DFT results

| Formula | System | Theory | Drift mobility along the a axis at 300 K [cm²/Vs] | b-axis drift mobility (300 K) [cm²/Vs] | 300 K charge-carrier drift mobility parallel to the c-axis [cm²/Vs] |
|---|---|---|---|---|---|
| wurtzite-derived Mg2PN3 | n-type carriers | PBEsol on HSE06 bands | 190 | 210 | 110 |